Computed values

At the r2SCAN level, an O atom (bonded to 3 In; to 4 In without the defect; 3.29 Å from the defect) at an O vacancy (charge +2; the missing O was bonded to 2 In and 1 Zn; nearest metals In at 2.4 Å, Zn at 2.5 Å, In at 2.6 Å, In at 3.3 Å and In at 3.6 Å) in amorphous indium gallium zinc oxide with an atomic ratio of In:Ga:Zn = 10:1:1 (remark: not checked against measurements; a learned potential made the glass; the structure isn't a minimum in HSE06; includes a lasting rearrangement of the glass; without the cell's charged background, about 0.2 eV higher per unit of positive charge; with the core hole its sign may differ) shows an initial-state ΔBE(O 1s) vs. the O mean in the defect-free film of 0.29 eV and an initial-state chemical shift of the O 1s XPS binding energy from the same atom's defect-free value of -0.01 eV.
According to r2SCAN, an O atom (bonded to 1 In and 3 Zn; 3.44 Å from the defect) at an O vacancy holding one H (charge -1; as H on metal; the missing O was bonded to 2 In and 2 Zn; nearest metals Zn at 1.7 Å, In at 1.8 Å, Zn at 2.0 Å, In at 2.4 Å and In at 3.5 Å) in amorphous indium gallium zinc oxide with an atomic ratio of In:Ga:Zn = 2:1:3 (remark: not checked against measurements; a learned potential made the glass; it may ionize in a larger cell; metals trap two of the electrons, and in HSE06 such forms are almost never as stable as charge +1; without the cell's charged background, about 0.2 eV higher per unit of positive charge; with the core hole its sign may differ) has an initial-state ΔBE(O 1s) vs. the O mean in the defect-free film of -0.44 eV and an initial-state chemical shift of the O 1s XPS binding energy from the same atom's defect-free value of -0.18 eV.
At the r2SCAN level, an O atom (bonded to 3 In; 2.44 Å from the defect) at interstitial H (charge -1; as a hydroxyl; nearest metals Zn at 2.3 Å, Zn at 2.4 Å, In at 2.8 Å, Zn at 3.0 Å and In at 3.0 Å) in indium zinc oxide (amorphous, 1 In per 2 Zn) (remark: not checked against measurements; a learned potential made the glass; it may ionize in a larger cell; metals trap two of the electrons, and in HSE06 such forms are almost never as stable as charge +1; without the cell's charged background, about 0.2 eV higher per unit of positive charge; with the core hole its sign may differ) shows an initial-state ΔBE(O 1s) vs. the O mean in the defect-free film of -0.18 eV and an initial-state chemical shift of the O 1s XPS binding energy from the same atom's defect-free value of 0.30 eV.
At the r2SCAN level, an O atom (bonded to 2 In and 1 Ga; 2.18 Å from the defect) at an O vacancy with one H 4.3 Å away (charge +1; as H on metal; the missing O was bonded to 1 In and 2 Ga; the metals nearest to the vacant site are Ga at 1.9 Å, In at 2.0 Å, Ga at 2.3 Å, In at 2.9 Å and Ga at 3.5 Å) in amorphous In-Ga oxide (In:Ga = 1:2) (remark: not checked against measurements; a learned potential made the glass; without the cell's charged background, about 0.2 eV higher per unit of positive charge; with the core hole its sign may differ) shows an initial-state ΔBE(O 1s) vs. the O mean in the defect-free film of 0.12 eV and an initial-state chemical shift of the O 1s XPS binding energy from the same atom's defect-free value of 0.45 eV.
According to r2SCAN, an O atom (bonded to 3 In and 1 Zn; 3.02 Å from the defect) at an O vacancy (charge +2; the missing O was bonded to 3 In; nearest metals In at 2.3 Å, In at 2.5 Å, In at 3.2 Å, In at 3.6 Å and In at 3.7 Å) in indium zinc oxide (amorphous, 5 In per 1 Zn) (remark: not checked against measurements; a learned potential made the glass; includes a lasting rearrangement of the glass; without the cell's charged background, about 0.2 eV higher per unit of positive charge; with the core hole its sign may differ) has an initial-state ΔBE(O 1s) vs. the O mean in the defect-free film of 0.33 eV and an initial-state chemical shift of the O 1s XPS binding energy from the same atom's defect-free value of 0.21 eV.
According to r2SCAN, an O atom (bonded to 2 In and 1 Ga; 2.53 Å from the defect) at an O vacancy holding one H (charge -1; as H on metal; the missing O was bonded to 2 In and 2 Ga; nearest metals In at 1.9 Å, Ga at 2.1 Å, In at 2.2 Å, Ga at 2.3 Å and Ga at 3.4 Å) in indium gallium oxide (amorphous, 2 In per 1 Ga) (remark: not checked against measurements; a learned potential made the glass; it may ionize in a larger cell; metals trap two of the electrons, and in HSE06 such forms are almost never as stable as charge +1; includes a lasting rearrangement of the glass; without the cell's charged background, about 0.2 eV higher per unit of positive charge; with the core hole its sign may differ) has an initial-state ΔBE(O 1s) vs. the O mean in the defect-free film of -0.20 eV and an initial-state chemical shift of the O 1s XPS binding energy from the same atom's defect-free value of 0.27 eV.
According to r2SCAN, an O atom (bonded to 3 Ga; 3.97 Å from the defect) at an O vacancy with one H 2.6 Å away (charge -1; as H on metal; the missing O was bonded to 4 Zn; the metals nearest to the vacant site are Zn at 1.5 Å, Zn at 1.6 Å, Zn at 1.8 Å, Zn at 2.1 Å and Zn at 3.5 Å) in amorphous Ga-Zn oxide (Ga:Zn = 1:2) (remark: not checked against measurements; a learned potential made the glass; metals trap two of the electrons, and in HSE06 such forms are almost never as stable as charge +1; without the cell's charged background, about 0.2 eV higher per unit of positive charge; with the core hole its sign may differ) has an initial-state ΔBE(O 1s) vs. the O mean in the defect-free film of 0.40 eV and an initial-state chemical shift of the O 1s XPS binding energy from the same atom's defect-free value of -0.01 eV.
According to r2SCAN, an O atom (bonded to 3 In and 2 Zn; to 3 In and 1 Zn without the defect; 3.14 Å from the defect) at an O vacancy holding one H (charge +1; as H on metal; the missing O was bonded to 1 In and 3 Zn; nearest metals In at 2.0 Å, Zn at 2.1 Å, Zn at 2.3 Å, Zn at 3.1 Å and Zn at 3.2 Å) in amorphous In-Zn oxide (In:Zn = 1:5) (remark: not checked against measurements; a learned potential made the glass; without the cell's charged background, about 0.2 eV higher per unit of positive charge; with the core hole its sign may differ) has an initial-state ΔBE(O 1s) vs. the O mean in the defect-free film of 0.12 eV and an initial-state chemical shift of the O 1s XPS binding energy from the same atom's defect-free value of -0.04 eV.